Simulation summary

Calculations on Si2H6 adsorbed on bare bixbyite In2O3(111) (coverage 0.56 per nm², reacted: split into 2 × SiH3 (on O), 1 Si-Si bond opened) with RPBE-D3//r2SCAN+rVV10 (remark: not checked against measurements; electrons probably enter the slab's conduction band, so it's sensitive to the cell and method; other products may be lower) yield a reactive chemisorption energy, gas-phase reference (negative = exothermic) of -3.34 eV. With HISS, we obtain for Ag substituting for Si (Ag_Si) in alpha-quartz silicon dioxide (net spin moment: 1 μB for charge -2, 0 μB for charge -3, metastable defect configuration for charge -2) (remark: an unsure charge correction; this method missed its lab check) a (2-/3-) CTL above the VBM of 6.73 eV and a (2-/3-) CTL below the CBM of 2.24 eV. With r2SCAN, we obtain for an O atom (of a hydroxyl; neighbours In at 2.25 Å (which has 5 O), In at 2.28 Å (6 O), In at 2.36 Å (7 O); H at 1.013 Å; 1.01 Å from the defect) at interstitial H (charge -1; as a hydroxyl; nearest metals In at 2.5 Å, In at 2.5 Å, In at 2.6 Å, In at 2.8 Å and In at 3.2 Å) in amorphous InGaO_x (In/Ga = 3/1) (remark: such values missed their lab check; a learned potential made the glass; metals trap two of the electrons, and in HSE06 such forms are almost never as stable as charge +1; includes a lasting rearrangement of the glass; the sign means little, as η is near 1) a C_Q (e²qQ/h) of ¹⁷O of -3.66 MHz and an EFG tensor asymmetry of 0.90. With r2SCAN, we obtain for H on N's site in beta-Si3N4 (space group P63/m) (2c (on the threefold axis) N site, charge -2, H relaxed off the site, like an interstitial beside a vacancy) an off-center displacement of H of 1.25 angstrom. With PBEsol ΔSCF on HSE06 geometries, we obtain for an O atom (bonded to 3 Al at 1.74 to 2.01 Å; 4.7 Å from the defect's centre; 2.5 Å into the amorphous Al2O3 from the interface) at an O vacancy (charge 0; 0.1 Å into the amorphous Al2O3 from the interface) in a stack of amorphous HfO2 on amorphous Al2O3 (remark: atoms' shifts narrowly missed their lab check; one small model of the interface; a lower structure may be missing) an O 1s core-electron binding energy shift (ΔCEBE), zeroed at the interior average of the amorphous Al2O3 film without the defect of -0.48 eV, an initial-state contribution to the O 1s core-level shift relative to the mean line position inside defect-free amorphous Al2O3 of -0.50 eV and a screening contribution to the O 1s binding-energy shift with respect to the average inside the a-Al2O3 without the defect of 0.02 eV. With r2SCAN on HSE06 geometries, we obtain for a Sc–C defect pair (Sc_Hf–C_O) in HZO (space group Pc) (polar orthorhombic phase, Hf and Zr in alternate (001) planes, charge +2, spin 1/2, on the O site with 1 Hf and 2 Zr at a mean 2.11 Å, about C1 symmetry, nucleus: O with 1 C at 1.36 Å, 1 Sc at 2.17 Å, 1 Hf at 2.21 Å and 1 Zr at 2.60 Å, 1.36 Å from the atom with the most spin) a ¹⁷O quadrupolar coupling constant CQ of -7.36 MHz and a spin density integrated over the atom's Voronoi cell of 0.106 electrons. With RPBE//rev-vdW-DF2, we obtain for SiH2Cl adsorbate on Ni/Si-terminated NiSi(111) with a preadsorbed iPr-amd density of 1.3 nm⁻² (1.54 nm² cell, iPr-amd: N,N'-diisopropylacetamidinate) (remark: the same calculation in rev-vdW-DF2 missed its lab check on clean surfaces; the clean surface's cell may differ in width) an adsorption energy penalty vs. the clean surface (positive = weaker binding) of 0.44 eV. Calculations on a shorted capacitor of tetragonal (P4mm) PbZr0.5Ti0.5O3 (001) between Ni(001) electrodes (17 cation planes thick, ending in PbO, ordered alloy, fcc Ni strained to fit the film, single domain) with RPBE on r2SCAN+rVV10 geometries (remark: the same calculation in HSE06 missed its lab check; an interface reacted) yield an EC − EF at the interface that the polarisation points away from of 1.09 eV, a Schottky barrier for electrons ΦBn (P toward the contact) of 0.92 eV, a p-type SBH (polarization away from the interface) of 1.39 eV and a p-type Schottky barrier with polarisation pointing towards the interface of 1.56 eV.